Computed values

AlI3 on Al/Rh-terminated RhAl(110) with 4.9 preadsorbed I atoms/nm², supercell area of 1.01 nm² by rev-vdW-DF2 (remark: this method missed its lab check on clean surfaces; an adsorbed state may be short-lived) => binding energy to the surface (negative if bound) -0.64 eV
octafluorocyclobutane adsorbed on α-cristobalite SiO2(101) with 4.9 F per nm², coverage 0.61 × 10¹⁴ cm⁻², molecular state by ωB97M-V//r2SCAN+rVV10 (remark: not checked against measurements) => ΔE_ads (negative means binding) -0.39 eV
Si-I, substitutional Bi complexed with substitutional Pt, charge 0, spin 1/2, about Cs symmetry, nucleus: Si with 4 Si at 2.34 to 2.36 Å, 3.61 Å from the atom with the most spin, mean of 2 alike by PBEsol on HSE06 geometries (remark: the ground state is unsure) => spin density integrated over the atom's Voronoi cell 0.018 electrons
HfO2(-111) (monoclinic, hydroxylated, 2.3 terminal OH + 2.3 bridging OH + 2.3 H2O per nm²), N atom (in C12H33HfN4; bonded to 2 C and Hf; one of 2 alike) of reacted Hf(NEtMe)4 (turned into C12H33HfN4 (with H from the slab, on Hf and O)), 0.76 nm⁻² coverage by HSE06 ΔSCF on r2SCAN+rVV10 geometries (remark: not checked against measurements; other products may be lower) => XPS chemical shift of N 1s referenced to N bonded to 2 C and one Hf in TEMAHf vapor -0.47 eV